First-principles data

[PET-OMat-S+D3(BJ) (machine-learned potential)] 2H-WSe2 in P63/mmc, -3.6% biaxial strain in the (0001) plane: strain energy per atom = 38.50 meV per atom, average in-plane stress (σ_xx + σ_yy)/2 (tensile > 0) = -9.031 GPa
[PBEsol] TiS2, isolated sheet, with the lattice vectors of TiSe2: ionization potential (IP) = 5.92 eV
[PBEsol] chalcopyrite MgSiP2: mass density = 2.292 g/cm^3, mean distance to the closest neighbouring atom = 2.322 Å, lattice parameter along the a axis = 5.735 Å, lattice constant c = 10.08 Å, minimum nearest-neighbour distance for Mg = 2.541 Å [lab value: density 2.29 g/cm³ (chalcopyrite, from lattice constants), a = 5.721 Å (chalcopyrite, 298 K)]
[RPBE] hexagonal Ba in P63/mmc, hexagonal: density of states within about 0.2 eV of the Fermi energy = 1.703 states/eV per atom
[MS2] β′-AgZn: density of states within about 0.2 eV of the Fermi energy = 0.243 states/eV per atom, Fermi-surface average of v_F = 14.08 10⁵ m/s
[PBE] tetragonal HfZrSe4 in I-4m2, tetragonal: volume per atom = 27.1 Å3/atom
[PBEsol] orthorhombic NaSeH in Pbcm, orthorhombic: electron effective mass = 0.26 m_0
[r2SCAN] SrCaNb2O6 in P4/mmm: formation enthalpy = -3.03 eV atom⁻¹
[PET-OMat-S (machine-learned potential)] rhombohedral Mo3Cr3Ge2 in R32, rhombohedral: arithmetic mean of the Voigt and Reuss shear moduli = 105.3 GPa, modulus of elasticity (Hill average) = 275.3 GPa, elastic stiffness coefficient c11 = 372.2 GPa, elastic stiffness coefficient c12 = 169.8 GPa, elastic stiffness coefficient c13 = 169.1 GPa, elastic stiffness coefficient c33 = 378.8 GPa
[PBE] monoclinic IrPtGeSi in Pm, monoclinic, (001)-plane biaxial strain: +3%, cell clamped out of plane: density of states within about 0.2 eV of the Fermi energy = 0.183 states/eV per atom, strain energy per atom = 32.87 meV per atom, average in-plane stress (σ_xx + σ_yy)/2 (tensile > 0) = 10.43 GPa
[PBEsol] PbO, isolated sheet: EA = 2.05 eV
[LDA] Ru4Ir3 in P3m1, +1.5% uniaxial strain along [11-20]: density of states within about 0.4 eV of the Fermi energy = 0.884 states/eV per atom